1. tetragonal copper silver chloride (CuAgCl2) (P-4m2, tetragonal), pressurized to 2 GPa: PBEsol (remark: doubtful) c 6.136 Å
2. rhombohedral Si5CGe4 (R3m, rhombohedral), under uniaxial strain of +1% in the [1-100] direction: GFN1-xTB (tight binding) calculated bandgap 0.00 eV
3. CdZnSSe (P3m1), +1.5% biaxial strain in the (0001) plane: PBEsol+D3(BJ) harmonic mean of the directional hole effective masses 0.288 m₀
4. monoclinic SnGe3S2Se2 (Pm, monoclinic): rVV10 minimum first-shell distance around Sn 2.691 Å, maximum first-shell Sn–neighbour separation r_max 2.851 Å